Calculated properties

| compound | symmetry | system | theory | result | lab value |
|---|---|---|---|---|---|
| PtSTe | P3m1 | As substituting for Te, 1 in 9 | PBE+D3(BJ) | lattice constant a 3.819 Å; lattice constant c 4.723 Å; mean distance from the doped site to its 3 nearest neighbours 2.518 Å; change in volume per atom -1.198 % | - |
| rock-salt cadmium(II) oxide | - | - | DFT-r2SCAN | lattice constant a 4.724 Å | a = 4.695 Å (cubic) |
| manganese disulfide | Pa-3 | - | DFT-PBEsol | lattice constant a 5.435 Å; density 4.925 g/cm³; mean distance to the nearest neighbour 2.259 Å; shortest distance between two atoms 2.257 Å | MnS2 (cubic, Pa-3): density 3.463 g/cm³ |
| iron | I4/mmm | Pt_Fe center, 1 of 32 replaced | DFT-PBE | lattice constant a 2.436 Å; lattice constant c 3.693 Å; mean distance from the doped site to its 12 nearest neighbours 2.555 Å; change in volume per atom 1.737 % | - |